[r²SCAN+rVV10] t-HfO2 (001) slab in vacuum (P42/nmc, 6 cation layers), indexed in a 3.6 × 3.6 × 5.2 Å basis, double-sided NH3 adsorption, 1 per side per 25 Å² cell (remark: not checked against measurements; the film left that phase as it relaxed, and what it became depends on the search): ECoN in cation layer 1 from the surface (mean of both sides) = 5.4